First-principles data

At the PBEsol ΔSCF on r2SCAN+rVV10 geometries level, a surface Cu atom (bonded to 7 Cu, and to Cl of the adsorbate; 0.1 Å above the adsorbate-free surface's top heavy atom; one of 2 alike) beside the adsorbed product of the step SiH2Cl2 → SiH2Cl* + Cl* on pristine copper (110) substrate (coverage = 0.93/nm2) (remark: its lab check passed, but had no case like this; the product may have lower forms) shows a Cu 2p3/2 BE (vs. EF, one-point calibration to experiment) of 932.39 eV and a copper 2p3/2 core-electron binding energy shift (ΔCEBE) from the same level in the substrate of -0.42 eV.